First-principles data

* (001)-oriented Eu5 Pd2 surface in C2/c, No. 15, 3.8 Å film: r²SCAN surface energy 0.69 J/m2
* (110)-oriented Ir1 Ni1 Sc1 Y1 surface in F$\bar{4}$3m, No. 216, 11.6 Å film: MACE-MPA-0 (machine-learned potential) surface energy 1.12 J/m2
* (110)-oriented C5 Hf4 V1 surface in I4/mmm, No. 139, 9.1 Å film: rev-vdW-DF2 (remark: doubtful: it includes the strain energy of another functional's geometry) surface energy 1.94 J/m2
* YFeB in P4/nmm, (100) surface, 8.8 Å film: GGA-PBEsol surface energy 2.11 J/m2
* (11$\bar{2}$0)-oriented Co1 Cu3 surface in P$\bar{6}$m2, No. 187, 5.0 Å film: r²SCAN surface energy 1.96 J/m2
* (110)-oriented Cu1 Ga1 Ir1 Pd1 surface in F$\bar{4}$3m, No. 216, 6.3 Å film: HSE (remark: doubtful: it includes the strain energy of another functional's geometry) surface energy 1.76 J/m2
* (110)-oriented As2 In3 Sb1 surface in Cmc2$_1$, No. 36, 8.6 Å film: HSE (remark: doubtful: it includes the strain energy of another functional's geometry) surface energy 0.41 J/m2
* (100)-oriented B2 Co1 Mo2 surface in Immm, No. 71, 7.9 Å film: HSE (remark: doubtful: it includes the strain energy of another functional's geometry) surface energy 4.12 J/m2
* (110)-oriented Ag2 Br4 Pb1 surface in C2/m, No. 12, 4.2 Å film: PET-MAD-S 1.6 (machine-learned potential) surface energy 0.24 J/m2
* (10$\bar{1}$0)-oriented Fe3 Ru1 Y2 surface in P6$_3$/mmc, No. 194, 4.4 Å film: r²SCAN surface energy 1.33 J/m2
* Ba3SnN in P63/mmc, (11-20) surface, 15.1 Å film: vdW-DF3-opt2 (remark: doubtful: it includes the strain energy of another functional's geometry) surface energy 0.54 J/m2
* (100)-oriented Au1 Ta1 W1 surface in P4/nmm, No. 129, 4.9 Å film: PET-OMAD-S (machine-learned potential) surface energy 2.83 J/m2
* (11$\bar{2}$0)-oriented Li1 Na1 Te2 Zn1 surface in P3m1, No. 156, 11.0 Å film: r²SCAN surface energy 0.29 J/m2
* (010)-oriented Cd2 Hg3 S3 Se2 surface in Imm2, No. 44, 4.2 Å film: r²SCAN surface energy 0.23 J/m2
* Ca2Rh2Sb in C2/c, (100) surface, 19.2 Å film: HSE (remark: doubtful: it includes the strain energy of another functional's geometry) surface energy 1.11 J/m2
* (10$\bar{1}$0)-oriented Co1 Nb1 surface in P6$_3$/mmc, No. 194, 8.6 Å film: SevenNet-l3i5 (machine-learned potential) surface energy 2.04 J/m2